Zn2Hg2CdSe5 [R3m], R3m-ordered, unlike-pair fraction 25%; PET-MAD-S 1.6+D3(BJ) (machine-learned potential); relative energy vs. the R3m ordering with 0% heteroatomic pairs: -0.732 meV atom⁻¹
Ti2Cr [I4/mmm], -1.5% biaxial strain in the (001) plane; DFT-LDA; V/N: 14 Å³/atom
PtCo2Fe5 [R3m]; HSE06 hybrid DFT; density of states N(E) averaged over approximately E_F ± 0.2 eV: 0.280 states/eV per atom; spin polarization around the Fermi energy: -14.63 %; maximum spin magnetic moment on a single atom: 3.359 μB
CoTi3Zr3SeS [P-6]; HSE06 hybrid DFT; density of states N(E) averaged over approximately E_F ± 0.2 eV: 0.408 states/eV per atom; arithmetic mean of the Voigt and Reuss shear moduli: 88.41 GPa; isotropic Young's modulus in the Voigt–Reuss–Hill (VRH) scheme: 221.6 GPa; C11: 246.9 GPa; C12: 87.41 GPa; C13: 106.0 GPa
Ta2WSnS8 [Cm]; r2SCAN+D3(BJ); shortest Ta nearest-neighbour distance: 2.436 Å; longest Ta bond length in the first coordination shell: 2.498 Å
C8H8O2Te2 [P-1], -1% equibiaxial strain in (001); r2SCAN+D3(BJ)-ATM; V/N: 11 Å³/atom
Cd2AsN3 [Cmc2_1]; DFT (PBEsol); calculated direct gap E_g,dir: 0.787 eV
PtSn2VSe8 [P3m1], uniaxial strain ε = +1.6% along [0001]; r2SCAN+rVV10; V/N: 24 Å³/atom
ordered AlP0.5Sb0.5 [Fdd2], ordered variant in I-4; WC; ΔE relative to the I-42d configuration: 0.000 meV atom⁻¹
Ba2HfTaO6 [P4/mmm], +1% biaxial strain in the (110) plane; r2SCAN meta-GGA; density of states N(E) averaged over approximately E_F ± 0.2 eV: 0.248 states/eV per atom; strain energy per atom: 3.029 meV atom⁻¹; mean in-plane normal stress in the tension-positive convention: 3.659 GPa
AlZnLiBa [R3m]; HSE06 hybrid DFT; density of states N(E) averaged over approximately E_F ± 0.2 eV: 0.325 states/eV per atom; mean Fermi velocity ⟨v_F⟩: 5.559 10⁵ m/s
IrBiS [P213]; TASK; directionally averaged hole effective mass (harmonic mean): 0.397 m_0
CuC2N3 [Cmcm], uniaxial strain ε = +2% along [001]; HSE06+D3; longest Cu bond length in the first coordination shell: 1.811 Å
SnH2F2 [C2/c], at 4 GPa; rev-vdW-DF2 (remark: doubtful); conduction-band effective mass: 0.84 m_0
WMgCa2O6 [P2_1/c]; r2SCAN meta-GGA; calculated band gap: 3.8 eV
SnTl2H5F [I4mm]; DFT-LDA; conduction-band effective mass: 0.34 m_0
R-Nb2O5, -1.5% equibiaxial strain in (100); HSE06 hybrid DFT; conduction-band effective mass: 0.58 m_0 [expt.: unstrained Nb2O5 (phase not stated): electron mass = 3 m_e (density-of-states)]
Co2TiGe [P4/mmm]; DFT (PBEsol); density of states N(E) averaged over approximately E_F ± 0.4 eV: 0.925 states/eV per atom; ΔE relative to the Fm-3m configuration: 171.4 meV atom⁻¹
Al2Dy6O [Fm-3m]; MACE-MPA-0 (machine-learned potential); arithmetic mean of the Voigt and Reuss shear moduli: 38.98 GPa; isotropic Young's modulus in the Voigt–Reuss–Hill (VRH) scheme: 98.02 GPa; C11: 113.2 GPa; C12: 44.43 GPa; C44: 42.40 GPa; isotropic Poisson ratio (VRH): 0.257
C7H6FN3O4S2 [P1], +1.2% equibiaxial strain in (001); PET-OMAD-S+D3(BJ) (machine-learned potential); V/N: 11 Å³/atom
OsCaF6 [R-3m]; SevenNet-0 (machine-learned potential) (remark: doubtful: the cell is unstable against strain in DFT); C11: -604.0 GPa; C12: 753.2 GPa; C13: 34.71 GPa; C33: 66.21 GPa; C44: -295.8 GPa
ordered In0.25Al0.75S [P6_3mc], +3% biaxial strain in (0001), no Poisson relaxation; PBEsol+D3(BJ); calculated band gap: 1.3 eV
C17H15NO4 [P1], +2% equibiaxial strain in (001); B3LYP; calculated band gap: 3.7 eV
SnY4S7 [P-3m1]; rev-vdW-DF2; enthalpy of formation: -1.9 eV per atom